First-principles data

At the PBEsol level, Pt diffusion along the coincidence interface of Rh(111) with O-terminated α-quartz SiO₂(0001) (lattices matched 13:4 by surface cells, in-plane rotation 13.9°, SiO₂ lattice strained to fit by -1.5% and -1.5%) (remark: the same calculation in r2SCAN missed its lab check; an idealized interface) shows an energy of the substitutional Pt above the most stable state of Pt there of 0.00 eV, an energy of the pair of substitutional Pt and a vacancy on Rh sites above the most stable state of Pt there of 0.44 eV and an energy of the Pt interstitial or interstitialcy above the most stable state of Pt there of 1.08 eV.